Simulation summary

[rev-vdW-DF2//r²SCAN+rVV10] clean TiN(100) surface, reaction RuO4 → RuO3* + O* at a full inhibitor layer of 3-hexyne (bound by hexyne → C6H9* + ½ H2; 2.8 per nm²), less one molecule per cell,, 1.78 nm² cell (remark: not checked against measurements; its electronic state is in doubt; other bonds change too): ΔEr for forming the adsorbed products from the non-interacting reactants = -7.04 eV
[rev-vdW-DF2//r²SCAN+rVV10] bare NiAl(110), reaction [C4H9S]* + MoO2Cl2 → Cl* + [C4H9S]MoO2Cl at a full inhibitor layer of butanethiol (bound by BuSH → C4H9S* + ½ H2; 6.5 per nm²), 0.92 nm² cell (remark: not checked against measurements; a lower path may exist; an inhibitor lifts off the surface, over an unknown barrier; from a constrained structure, not a true saddle; includes a rearrangement of the surface; the top may be a constrained point on the way into the layer): transition-state energy relative to the separated reactants = 0.93 eV